First-principles data

Ti$_2$Ta$_2$Zn in Fmmm, (100) surface plane, 5.2 Å film | r2SCAN+SOC | vacuum work function: 3.73 eV
Ca3Au4Sn in R-3m | DFT-r2SCAN | mean density of states in a window of roughly ±0.4 eV centred on E$_F$: 0.374 states/eV per atom
In$_4$GaAs$_3$Sb$_2$ in Cm, neutral vacancy on the In sublattice (site 1 of 4), 30-atom cell, from the pure elements | DFT-HSE06 (remark: doubtful: it includes the strain energy of another functional's geometry) | E$_f$: 3.20 eV
WMo$_3$ in Pm$\bar{3}$n, neutral vacancy on the W sublattice, 32-atom cell, W-rich | DFT-HSE06 (remark: doubtful: it includes the strain energy of another functional's geometry) | E$_f$: 3.90 eV
K₂IrCl₂Br₄ in C2/m, (001) face, d_slab = 17.5 Å | TASK | mean density of states in a window of roughly ±0.2 eV centred on E$_F$: 0.576 states/eV per atom | degree of spin polarisation around E$_F$: -97.14 % | maximum local spin moment: 0.674 μ_B
TiCo3 in P63/mmc | PBEsol+SOC | mean density of states in a window of roughly ±0.4 eV centred on E$_F$: 1.241 states/eV per atom | maximum local spin moment: 1.060 μ_B | highest atom-resolved orbital moment m$_L$ in absolute value: 0.060 μ_B
Y$_2$ZrIr$_3$ in P6$_3$/mmc | r2SCAN+SOC (remark: doubtful: it includes the strain energy of another functional's geometry) | enthalpy of formation: -0.93 eV per atom
CrTe$_2$I in C2/m, isolated sheet, 1 layer | MACE-MPA-0+D3(BJ) (machine-learned potential) | cleavage energy: 0.44 J/m^2